DFT results

Within r2SCAN+rVV10, a surface N atom (bonded to H and 2 Si; 0.3 Å below the adsorbate-free surface's top heavy atom; one of 2 alike) beside reacted SiH3(NiPr2) (split into C6H14NSi (on N and Si), H (on Si) and 2 × H (on N)) on clean β-Si3N4(0001) surface (coverage 0.67 per nm²) (remark: the surface is metastable, as it has a lower form; other products may be lower) is found to have a bond length N-H of 1.01 Å, a shortest bond length N-Si of 1.70 Å and a longest bond length N-Si of 1.71 Å.
One H2 molecule in amorphous La2Si2O7 was studied in r2SCAN+rVV10 (remark: not checked against measurements; a learned potential made the glass; in some cells a lower path may be missing, or the barrier is only a lower bound for its path, or a structure isn't fully relaxed, or the top is approximate, as no saddle converged), where its barrier to permeation (highest point of the easiest path through the glass, relative to the free gas, median over 5 cells) equals 0.97 eV, its barrier to permeation with zero-point energy (highest point of the easiest path through the glass, relative to the free gas, median over 5 cells) equals 1.13 eV, its barrier to diffusion (highest point of the easiest path through the glass, relative to the lowest site, median over 5 cells) equals 1.09 eV and its barrier to diffusion with zero-point energy (highest point of the easiest path through the glass, relative to the lowest site, median over 5 cells) equals 1.12 eV.
Within HSE06, O interstitial near the interface of SiO2 on the (0001) and (000-1) faces of 4H-SiC, model 3 (1.0 Å into the amorphous SiO2 from interface 1, the Si face, (0001), of 4H-SiC against SiO2, bonded to 2 Si at charge 0, bonded to 2 Si at charge -2) (remark: one site in one model; a metastable level; its rebonding leaves an atom further out short of a bond; the defect moves or rebonds away from this site; this method missed its lab check; includes rebonding) is found to have a vertical level above valence band of 4H-SiC (charge -1 to -2) of 3.58 eV, a relaxation energy after the vertical transition (charge -1 to -2) of 0.58 eV and a mass-weighted displacement ΔQ between the charge states (-1/-2) of 2.9 amu^½ Å.
The removal of one surface atom as Ru(g) on Ru(10-10) surface carrying 2.2 adsorbed bromine atoms per nm², with no termination before adsorption (0.92 nm² cell) was studied in rev-vdW-DF2//r2SCAN+rVV10 (remark: not checked against measurements; an upper bound; its electronic state is in doubt; r2SCAN+rVV10's magnetism here may be an artefact), where its removal energy (at the easiest site found, with any ligands taken from the surface) equals 8.35 eV.
the gas-phase dissociative electron attachment e⁻ + W(CO)5(SMe2) → W(CO)4(SMe2)⁻ + CO was studied in r2SCAN-D4//ωB97X-D3(BJ) (remark: not checked against measurements), where its thermochemical threshold energy at 0 K equals 0.33 eV.
Within LAK on r2SCAN geometries, an O atom (bonded to 2 In, 1 Ga and 1 Zn at 1.83 to 2.29 Å) in a-InGaZnO (In:Ga:Zn = 3:2:1) (defect-free, quenched sample 5) (remark: such values missed their lab check; a learned potential made the glass) is found to have a quadrupole coupling C_Q of ¹⁷O of -3.73 MHz.
Within PBEsol on HSE06 geometries, sulfur incorporated on the oxygen sublattice next to tungsten incorporated on the hafnium sublattice in monoclinic hafnia (No. 14) (charge 0, spin 1, on the O site with 3 Hf at a mean 2.08 Å, about C1 symmetry) is found to have a net spin on all the Hf atoms of 0.14 electrons, a net spin on all the O atoms of 0.46 electrons, a net spin on all the S atoms of 0.08 electrons and a net spin on all the W atoms of 1.33 electrons.
Within DD-r2SCAN, osmium incorporated on the germanium sublattice in rutile germania (No. 136) (net spin 0 μB at charge +2 and 1 μB at charge +1) (remark: a lower electronic state was found; such values missed their lab check) is found to have a vertical emission energy if radiative (electron capture at charge +2) of 3.00 eV, a vertical photoionization energy (electron release from charge +1) of 4.66 eV, a vertical emission energy if radiative (hole capture at charge +1) of 0.34 eV and a vertical photoionization energy (hole release from charge +2) of 2.00 eV.
The etch step *PdBr + *Br → PdBr2(g) (the Pd is an adatom, and takes Br from the terrace) on Pd(111) with 3.8 Br per nm² on its terrace (1.05 nm² cell) was studied in r2SCAN+rVV10 (remark: not checked against measurements; r2SCAN+rVV10's magnetism here may be an artefact), where its reaction energy (to the adsorbed products, before desorption) equals -0.40 eV and its reaction energy (to the adsorbed product in its lowest form found) equals -0.53 eV.
Bismuth incorporated on the tungsten sublattice in ditungsten nitride (W2N) (No. 141) was studied in optB86b-vdW on r2SCAN geometries (remark: not checked against measurements; the host's order may not be its lowest), where its solution energy (against bulk Bi and bulk W) equals 3.85 eV.
Within ωB97M-V/C-PCM//B3LYP-D4, Si–Si cleavage through NH3-assisted water attack on SiH(SiH3)F-SiH3 (a molecular model of silicon) in aqueous solution (3 further explicit waters, etchant at 1 mol/L, associative path) (remark: this method missed its lab check; the change with temperature is unreliable) is found to have a log10 of the Eyring rate per bond in s⁻¹ (80 °C, 1 mol/L of etchant) of 3.9.
Within r²SCAN, an O atom (bonded to 2 In and 2 Zn; 3.81 Å from the defect) at interstitial H (charge +1; as a hydroxyl; nearest metals Ga at 2.3 Å, Ga at 2.6 Å, In at 2.8 Å, Zn at 2.9 Å and In at 3.0 Å) in amorphous InGaZnO4 generated with a cooling rate of 3 K/ps (remark: such values missed their lab check; a learned potential made the glass; includes a lasting rearrangement of the glass) is found to have a quadrupole coupling C_Q of ¹⁷O of -2.36 MHz and a field-gradient asymmetry η of 0.72.